First-principles data

We ran HSE06 on a sheet of GeS$_{2}$ (both in-plane lattice constants changed by +0.8%) and found that its IP is 6.50 eV.
We ran PBEsol on a sheet of WSSe (both in-plane lattice constants changed by +0.8%) (remark: doubtful) and found that its IP is 5.82 eV.
We ran PBE+D3(BJ) on a sheet of GeSnS2Se2 (+1.2% biaxial strain in its plane) and found that its IP is 5.91 eV.
When a sheet of W$_{2}$S$_{3}$Se is calculated with PBE (remark: doubtful), the IP is 5.75 eV.
We ran HSE06@PBE on a sheet of InGaS$_{2}$ (remark: doubtful) and found that its IP is 7.08 eV.
When a sheet of ZrSeTe (both in-plane lattice constants changed by +3%) is calculated with vdW-DF-cx (remark: doubtful), the IP is 4.99 eV.
When a sheet of CaPb$_{3}$I$_{8}$ is calculated with r²SCAN+rVV10, the IP is 6.65 eV.
When a sheet of BiSb3Se6 is calculated with LDA, the IP is 5.72 eV.
When a sheet of ScBCO (using the InBCO cell parameters) is calculated with PBE (remark: doubtful), the IP is 4.79 eV.
We ran r²SCAN+D3(BJ) on a sheet of Ga$_{4}$SeS$_{3}$ (+1.6% in-plane uniaxial strain perpendicular to the shortest lattice vector, other dimensions fixed) (remark: doubtful) and found that its IP is 6.38 eV.
We ran r²SCAN+SOC on a sheet of BiSbSe3 (remark: doubtful) and found that its IP is 5.75 eV.
We ran HSE06 on a sheet of MoSeTe (remark: doubtful) and found that its IP is 5.91 eV.
We ran HSE06@PBE on a sheet of Sb8Se6Te5S (+3% biaxial strain in its plane) (remark: doubtful) and found that its IP is 4.88 eV.
We ran r²SCAN+rVV10 on a sheet of GaTeCl and found that its IP is 6.80 eV.
When a sheet of MoS2 (+1.6% uniaxial strain in its plane, at right angles to a shortest lattice vector, other dimensions held) is calculated with LDA, the IP is 6.09 eV.
When a sheet of VReS4 is calculated with PBE, the IP is 5.64 eV.